## wurtzite-phase CdS (P6_3mc) with an I concentration of 2.8×10²⁰ cm⁻³ (1.39% of the S sites), ordered neutral dopants, lattice constants fixed at pristine r2SCAN+rVV10 values
r2SCAN results
remark: the same calculation in HSE06 missed its lab check
SOC-induced change in the optical effective mass (undoped host, rigid-band approximation, same electron concentration): 0.0 %

## regular Si-O bond in the near-interface region of SiO2 on the polar surfaces of Al0.25Ga0.75N, 1.4 Å into the amorphous SiO2 from interface 2, the N face, (000-1), of Al0.25Ga0.75N against SiO2, total charge 0, reaction: Si-O + H2 → Si-H + H-O
r²SCAN + harmonic transition-state theory results
remark: one path at one site in one model; the bonds that change differ from those named; the products have a lower arrangement; only H's modes are counted; no tunnelling; not checked against measurements
H/D KIE for the reverse step at 125 °C: 3.3
H/D KIE for the reverse step at 400 °C: 2.3

## bare β-Ga2O3(010), surface O atom (bonded to Ga, and to Si of the adsorbate; 1.1 Å above the adsorbate-free surface's top heavy atom) beside reacted SiCl4 (split into Cl2Si (on O) and 2 × Cl (on Ga)), coverage 0.73 per nm²
r²SCAN on r²SCAN+rVV10 geometries results
remark: the surface is metastable, as it has a lower form; other products may be lower
atoms-in-molecules (AIM) charge on O in the ground state: -1.46 e
q_Bader(O) with the core hole (hole charge included): -0.83 e

## reaction RuCl2(CO)3* → RuCl(CO)3* + Cl* on Ru/Si-terminated CsCl-type RuSi(110) with 6.2 CH3 per nm² preadsorbed, lateral cell area: 0.97 nm²
rev-vdW-DF2 results
remark: the barrier may be too high, as the path starts above the reactants' lowest state; the saddle has no imaginary mode on a rigid slab; the surface itself rearranges; the layer rearranges into a higher form than its reference, and a lower one may exist
ruthenium-chlorine distance in the activated complex (bond being broken): 2.95 angstrom
net Bader charge of the adsorbate at the transition state: -1.38 e
ΔZPE‡ (forward): -0.01 eV

## V_O with added Se near the a-Al2O3/a-InGaZnO4 interface, depth in a-InGaZnO4 = 0.2 Å, relative to interface 1
r2SCAN results
remark: one site in one model; not checked against measurements
dissociation energy for release of a free Se atom, defect charge q = 0 in both initial and final states: 2.22 eV

## AlAs (space group F-43m), Al vacancy at the As-core 90° Shockley partial, Burgers vector 1/6⟨112⟩, line along ⟨110⟩, glide plane (111), core structure: glide set, with the double-period reconstruction, one defect per 16.1 Å of line
HSE06 on r²SCAN geometries results
remark: the same calculation in r2SCAN missed its lab check in Si; includes the potential of a charged line, which depends on the cell
defect–dislocation interaction energy, attraction counted as positive, Fermi energy 0.77 eV above the valence band edge: 1.37 eV
defect–dislocation interaction energy, attraction counted as positive, Fermi energy 1.45 eV above the valence band edge: 2.27 eV

## O vacancy near the a-SiO2/monolayer-MoS2 interface, 8.0 Å into the amorphous SiO2 from interface 1, total charge 0, reaction: Si-Si + H2O → Si-OH + H-Si
r²SCAN+rVV10 results
remark: one path at one site in one model; may include a change elsewhere in the stack; not checked against measurements
Ea,fwd: 0.90 eV
reverse barrier: 2.99 eV
energy of reaction (final minus initial state): -2.09 eV

## Ag (space group Fm-3m), La diffusion by exchange with a vacancy, occupying the Ag lattice site, associated with a missing Ag atom
RPBE on r²SCAN geometries results
remark: the same calculation in r2SCAN missed its lab check on differences between solutes
activation energy of diffusion with equilibrium vacancies: 0.81 eV
extrinsic diffusion activation energy (fixed vacancy concentration): 0.17 eV

## WC (space group P-6m2), free-standing 1.28 nm thick (0001) film, 9 atomic layers, both faces W-terminated, with 6.8 N atoms/nm² adsorbed in an ordered layer on the top face, 300 K, current along [11-20]
r2SCAN results
remark: not checked against measurements
ballistic electrical conductance per unit width with a rigid -0.2 eV shift of the Fermi level: 7.96 G₀/nm
ballistic electrical conductance per unit width with a rigid -0.1 eV shift of the Fermi level: 7.44 G₀/nm
ballistic electrical conductance per unit width with a rigid +0.1 eV shift of the Fermi level: 6.44 G₀/nm
ballistic electrical conductance per unit width with a rigid +0.2 eV shift of the Fermi level: 5.54 G₀/nm

## Cr-doped antipolar orthorhombic Pbca Hf0.5Zr0.5O2 with 12.5% Cr on the cation sites and 3.12% charge-compensating O vacancies on the O sites, zero pressure, one Hf14Zr14Cr4O62 SQS
HSE06 on r²SCAN+rVV10 geometries results
remark: not checked against measurements
HOMO offset relative to the polar orthorhombic Pca2_1 phase, with levels aligned at the anions: 0.04 eV
conduction-band offset relative to the polar Pca21 phase (anion-aligned): 0.31 eV

## near-interfacial oxygen vacancy in the HfO2/GaN(0001) system, amorphous HfO2 on GaN(0001) (Ga face), interface no. 1, 3.3 Å from the interface into the HfO2, site with 4 Hf nearest neighbours
HISS results
remark: one site in one model; one charge is only metastable; the glass itself may hold the carrier; the defect moves or rebonds away from this site; not converged with the cell's size; a lower structure may be missing; the same calculation in HSE06 missed its lab check
ε(+2/-2) − E_VBM, GaN: 4.55 eV

## gas-phase proton-transfer reaction AlH(CH3)2 + CH3SH → AlH(CH3S)(CH3) + CH4
PBE0-D3(BJ)//ωB97X-D3(BJ) results
remark: the same calculation in ωB97M-V missed its lab check on activation energies
298 K activation enthalpy for the singlet channel measured from the separated-reactant asymptote: -6.1 kJ mol⁻¹

## MgO (space group Fm-3m), defect pair of Li incorporated on the Mg sublattice and Ti incorporated on the Mg sublattice, charge 0, spin 1/2, about Cs symmetry, nucleus: O with 5 Mg at 2.11 to 2.13 Å and 1 Ti at 2.13 Å, 2.13 Å from the atom with the most spin
DD-PBE0 on HSE06 geometries results
Fermi contact hyperfine coupling a_iso of ¹⁷O: 0.72 MHz
anisotropic part b of the ¹⁷O hyperfine interaction (A∥ = a_iso + 2b): -3.36 MHz
¹⁷O quadrupole coupling constant: -0.72 MHz
spin density integrated over the atom's Voronoi cell: 0.024 electrons

## the reaction Ni(CH3CH(CH3)NCHCHNC(CH3)CH3)* → Ni* + CH3CH(CH3)NCHCHNC(CH3)CH3* on Al-terminated Ni2Al3(10-11)
r²SCAN+rVV10//rev-vdW-DF2 results
remark: the same calculation in rev-vdW-DF2 missed its lab check
activation energy (Ea) relative to the adsorbed reactant state: 0.64 eV

## In-Ga-O in the amorphous phase (In:Ga at. ratio 1:2), Ga atom (bonded to 4 O; 3.76 Å from the defect) at interstitial H (charge +1; as a hydroxyl; nearest metals Ga at 2.4 Å, In at 2.8 Å, Ga at 2.8 Å, In at 3.0 Å and Ga at 3.1 Å)
r2SCAN results
remark: such values missed their lab check; a learned potential made the glass
NQCC C_Q for Ga-71: 13.0 MHz
quadrupolar asymmetry parameter ηQ: 0.22

## a-InGaZnO4 with OH (reconstructed) + 3.4 HF nm⁻², recoil ejection of ZnF from the surface, single trajectory, E_recoil = 8.927 eV, ZnF with its bridging ligands kicked collectively along the outward normal, 3 Zn–O + 1 F–Zn bonds to the surface, Zn depth 1.29 Å below the top atom, cell area 1.16 nm², 0 K, leaving fragment = kicked atoms + ligands still attached − any lost
r²SCAN molecular dynamics results
remark: may be off, as the trajectory didn't conserve energy well; a learned potential made the glass
magnetic moment within the departing fragment's atomic spheres at 119.8 fs: 0.00 Bohr magnetons
magnetic moment within the departing fragment's atomic spheres at 154.3 fs: 0.00 Bohr magnetons
magnetic moment within the departing fragment's atomic spheres at 203.78 fs: 0.00 Bohr magnetons

## W(001)/o-Hf0.5Zr0.5O2/W(001) capacitor, O atom (bonded to 2 Hf at 2.09 to 2.10 Å and 2 Zr at 2.16 to 2.49 Å; 2.4 Å from the defect's centre; 3.5 Å into the orthorhombic Hf0.5Zr0.5O2 from the electrode's outer plane that the polarization points towards) at an O vacancy (4.1 Å into the orthorhombic Hf0.5Zr0.5O2 from the electrode's outer plane that the polarization points towards) in a stack
r2SCAN results
remark: one small model of the interface
oxygen net charge from Bader partitioning of the ground-state density: -1.39 e
core-hole-induced increase in on-site electron occupation for bands within about 1 eV of EF: 0.00

## ordered AlSb0.5As0.5 (space group P-4m2), Mo incorporated on the Al sublattice, chemically ordered alloy
r²SCAN+rVV10 with HSE06 band edges results
0–0 transition energy for hole capture starting from charge state 0: 0.70 eV
reorganization energy for hole capture by the q = 0 defect: 0.23 eV
mean phonon energy Eph for capture of a hole by the 0 charge state: 24 meV
lower bound on the electron–phonon coupling strength (Huang–Rhys S) for hole capture at defect charge 0: 9.5
classical hole capture barrier (q = 0): 0.24 eV
emission FWHM at 300 K for hole capture in charge state 0: 0.26 eV

## In0.5Ga0.5As(110) at zero adsorbate coverage, etch step *GaBr2 + Br2(g) → *GaBr2-Br + Br (on 1 As), where Br is shared with In (Br2 splitting its Br-Br bond; once the site has reacted with 2 Br2), A = 1.46 nm² per surface cell
r²SCAN+rVV10 results
remark: the alloy is an ordered stand-in; the reference surface relaxed to a lower form
zero-point correction to the adsorption energy before reaction: 0.02 eV
difference in zero-point vibrational energy between the product and the separated reactants: 0.02 eV

## adsorbate-free Pt(111), N atom (bonded to 3 Pt of the surface) of adsorbed atomic N, at a coverage of 0.94/nm²
RPBE ΔSCF on r²SCAN+rVV10 geometries results
binding energy of the N 1s photoemission line (zero at the Fermi level, calibrated using one measured line): 397.52 eV

## hydroxylated m-HfO2(001) at a bridging OH coverage of 7.6 nm⁻², Si atom (bonded to 4 Cl, and to O of the surface) of intact adsorbed SiCl4, at a coverage of 0.95/nm²
HSE06 ΔSCF on r²SCAN+rVV10 geometries results
remark: not checked against measurements
Si 2p3/2 XPS peak shift in binding energy, referenced to Si with 4 bonded Cl neighbours in SiCl4 vapour: -1.53 eV

## orthorhombic Sb2Se3 (space group Pnma), interstitial O
r²SCAN+rVV10 results
Q_Bader(O), q = +2: -1.13 e
Q_Bader(O), q = 0: -1.11 e
Q_Bader(O), q = -2: -1.28 e

## dried amorphous SiO2, with strained, exposed Si and 1.4 free OH per nm², intact adsorbed SiH2(NEt2)2, coverage 0.69 per nm²
r²SCAN on r²SCAN+rVV10 geometries results
remark: one small patch, and a learned potential made the glass; the surface is metastable, as it has a lower form; at best metastable, as a reacted form is lower
change in the vacuum energy level from the adsorbate-free to the adsorbate-covered surface: -1.26 eV

## gaseous TaCl4(NHtBu), name: (tert-butylamido)tetrachlorotantalum
binary-encounter-Bethe (BEB) theory on G0W0 levels//ωB97X-D3(BJ) results
remark: not checked against measurements
electron collisional ionisation rate coefficient in a Maxwellian plasma with kT_e = 2 eV: 5.9e-16 m³/s
electron collisional ionisation rate coefficient in a Maxwellian plasma with kT_e = 3 eV: 5.7e-15 m³/s
electron collisional ionisation rate coefficient in a Maxwellian plasma with kT_e = 5 eV: 4.1e-14 m³/s
electron collisional ionisation rate coefficient in a Maxwellian plasma with kT_e = 10 eV: 2.2e-13 m³/s

## aqueous cleavage of the Si-O bond of SiF-O at a bridgehead of the cage Si(OSiH2O)3SiH (a cluster model of SiO2) by F⁻, 3 extra explicit H2O, [etchant] = 1 M, associative pathway
ωB97M-V/C-PCM//B3LYP-D4 results
remark: this method missed its lab check; the change with temperature is unreliable
log10(k_Eyring/s⁻¹) per bond at 80 °C with 1 mol/L etchant: 4.0

## Mo-site-doped 2H-MoS2 (P63/mmc) with an atomic ratio Re/(Mo + Re) of 4.17% (7.7×10²⁰ cm⁻³), non-SOC calculation, bulk layered phase, ordered array of charge-neutral dopants, undoped lattice constants from r2SCAN+rVV10
r²SCAN on r²SCAN+rVV10 geometries results
remark: not checked against measurements
average energy above the valence band maximum of the Re d level in the conduction band: 1.31 eV
conduction-band Re d-level bottom (VBM set to zero): 1.17 eV
upper edge of the Re d level in the conduction band relative to the VBM: 1.44 eV
Re d-level occupancy (level in the CB): 0.0 %
Re contribution to the Re d-derived level in the conduction band: 28 %

## a shorted capacitor of wurtzite Ga0.67Sc0.33N (0001) between Al-ended IrAl(001) electrodes, 8 cation planes thick, ordered alloy with zigzag chains of the rarer cation, CsCl-type IrAl strained to fit the film, abrupt single-domain model, planes counted from the interface that the polarization points away from
r²SCAN+rVV10 results
remark: not checked against measurements
layer-resolved density of states at EF for cation layer 7: 0.0082 per eV per cation
layer-resolved density of states at EF for cation layer 8: 0.067 per eV per cation

## an extra S atom in amorphous Ti35Al15N50, in one cell, at the most stable site, with nearby atoms Ti 2.35, Ti 2.39, Ti 2.45, Ti 2.50, Al 2.54, Ti 2.60 Å away, without zero-point energy
PBEsol on rescaled r²SCAN geometries results
remark: not checked against measurements; a site's energy may be too low, if the glass itself settled; a most stable site has a host atom moved to another place, and a lower one may have been missed; a learned potential made the glass
solution energy E_sol at the lowest-energy site (per atom, referenced to triplet S2 gas): -3.07 eV

## reaction Hf(NH)I3* + H* → Hf(NH)I2* + HI* on the Hf/N-terminated HfN(100) surface
r²SCAN+rVV10//rev-vdW-DF2 results
remark: the same calculation in rev-vdW-DF2 missed its lab check; freeing the products takes more than this barrier; a reactant or product has no intact minimum
activation barrier from reactants adsorbed at infinite separation: 3.30 eV

## gas-phase protolysis TaH3Cp2 + PH3 → TaH3(PH2)Cp + CpH
ωB97M-V//ωB97X-D3(BJ) results
Eckart tunneling correction factor for the highest transition state at 100 °C: 1.6
Eckart tunneling correction factor for the highest transition state at 200 °C: 1.4
Eckart tunneling correction factor for the highest transition state at 300 °C: 1.2
Eckart tunneling correction factor for the highest transition state at 400 °C: 1.2

## orthorhombic Hf0.5Zr0.5O2 between TiN(111) electrodes, O atom (bonded to 1 Zr at 2.02 Å and 3 Ti at 2.07 to 2.12 Å; 2.9 Å from the defect's centre; 1.1 Å outside the electrode's outer plane that the polarization points towards) at Cl on O's site (1.6 Å into the orthorhombic Hf0.5Zr0.5O2 from the electrode's outer plane that the polarization points towards) in a stack
LAK ΔSCF on r²SCAN geometries results
remark: atoms' shifts narrowly missed their lab check; one small model of the interface; includes a wider rearrangement of the stack; atoms move off their sites; the stack's own moments are left out; the shift's zero is unsure by a few tenths of an eV
O 1s core-level binding-energy shift relative to the mean line 3 to 5.5 Å from the metal in the defect-free orthorhombic Hf0.5Zr0.5O2: -0.21 eV

## hydroxylated m-ZrO2(-111) with 4.5 bridging OH groups per nm², reaction O-Zr(C5H5)(NMe2)2* → O-ZrH(C5H5)(NMe2)* + MeN=CH2 (β-hydride elimination; following O-H* + ZrCp(NMe2)3 → O-Zr(C5H5)(NMe2)2* + HNMe2; the grafted Zr is bonded to two O of the surface), lateral cell area of 1.33 nm²
r²SCAN+rVV10 results
remark: the saddle may be that of another motion
TS distance between the Zr and H atoms that become bonded: 1.84 angstrom
d(C–H) at the TS (bond cleaved): 2.27 angstrom
d(Zr–N) at the TS (bond cleaved): 4.09 angstrom
lower bound on the magnitude of the imaginary frequency at the transition state: 57 1/cm